{"formula": "reaction Ru(EtCp)2* + O* → Ru(cyclo[C(CHCH3)CHCHCHCH])(EtCp)* + OH* on Ru(10-11)", "xc": "harmonic transition-state theory on optB88-vdW//rev-vdW-DF2", "remark": "the same calculation in rev-vdW-DF2 missed its lab check on barriers; a lower path, on which other bonds change too, may exist; the barrier may be too low, as DFT didn't follow the whole path", "log10 of the forward rate constant in s⁻¹ at 200 °C, per site at unit coverages": -2.4, "log10 of the forward rate constant in s⁻¹ at 300 °C, per site at unit coverages": 0.3, "log10 of the forward rate constant in s⁻¹ at 400 °C, per site at unit coverages": 2.3, "lg(k_rev/s⁻¹) at 300 °C, site-normalised, unit coverages": -18.8}
{"formula": "*MoOCl₄ + *Al → *MoOCl₃ + *AlCl on Mo(110)", "xc": "harmonic transition-state theory on optB88-vdW//rev-vdW-DF2", "remark": "the same calculation in rev-vdW-DF2 missed its lab check on barriers; the barrier may be too low, as DFT didn't follow the whole path; no saddle was found on the path", "log10 of the forward rate constant in s⁻¹ at 200 °C, per site at unit coverages": 13.0, "log10 of the forward rate constant in s⁻¹ at 300 °C, per site at unit coverages": 13.1, "log10 of the forward rate constant in s⁻¹ at 400 °C, per site at unit coverages": 13.1, "lg(k_rev/s⁻¹) at 300 °C, site-normalised, unit coverages": 5.9}